## La3 Pd2 [I4/mmm], lattice fixed to that of La3Cu2
r2SCAN meta-GGA results
density of states within about 0.2 eV of the Fermi level: 1.175 states/eV per atom

## Os2Ir [C2/m]
r2SCAN meta-GGA results
density of states within about 0.2 eV of the Fermi level: 0.768 states/eV per atom